Computed values

At the PBEsol level, Zr2Ta3C5 in C2/m ((001)-plane biaxial strain: +0.75%) shows a calculated band-gap energy of 0.0 eV.

According to rSCAN, Nb4SbAsP2 in Pc has a calculated band-gap energy of 0.0 eV.

At the PBEsol level, an isolated sheet of Li3ScGa2S6 (lattice parameters set to Li3AlGa2S6 values) shows a calculated band-gap energy of 2.7 eV.

At the HSEsol level, lead(IV) fluoride in I4/mmm (under an applied pressure of 2 GPa) shows a calculated band-gap energy of 3.7 eV.